With r2SCAN, we obtain for interstitial N next to interstitial N in monoclinic HfO2 (P21/c) (charge +2, at a 3-fold site of O, C1 symmetry, atom: one of the defect's two N, with 1 N, 1 O and 2 Hf as neighbours) a single-atom (Einstein) wavenumber (stiffest axis, with all other atoms held) of 1266 cm-1, a single-atom (Einstein) wavenumber (middle axis, with all other atoms held) of 923 cm-1 and a single-atom (Einstein) wavenumber (softest axis, with all other atoms held) of 497 cm-1.

Calculations on substitutional Zr on the Si site complexed with the O self-interstitial in alpha-quartz SiO2 (charge -1, C1 symmetry, atom: the defect's O, with 1 Si, 1 O and 1 Zr as neighbours) with HSE06 at r²SCAN's lattice yield a single-atom (Einstein) wavenumber (stiffest axis, with all other atoms held) of 551 cm-1.

Calculations on B in an interstitial position in 4H-SiC (P63mc) (4H polytype, charge +1, C3v symmetry, atom: the defect's B, with 3 C and 6 Si as neighbours) with r2SCAN yield a single-atom (Einstein) wavenumber (stiffest axis, with all other atoms held) of 554 cm-1, a single-atom (Einstein) wavenumber (middle axis, with all other atoms held) of 553 cm-1 and a single-atom (Einstein) wavenumber (softest axis, with all other atoms held) of 527 cm-1.

Calculations on B on Si's site next to Si on N's site in beta-Si3N4 (P63/m) (charge +1, C1 symmetry, atom: the defect's B, with 3 N and 1 Si as neighbours) with PBEsol at r²SCAN's lattice yield a single-atom (Einstein) wavenumber (stiffest axis, with all other atoms held) of 880 cm-1.

With r2SCAN, we obtain for O in an interstitial position in Si-I (charge 0, C2 symmetry, atom: the defect's O, with 2 Si as neighbours) a single-atom (Einstein) wavenumber (stiffest axis, with all other atoms held) of 1046 cm-1, a single-atom (Einstein) wavenumber (middle axis, with all other atoms held) of 142 cm-1 and a single-atom (Einstein) wavenumber (softest axis, with all other atoms held) of 120 cm-1.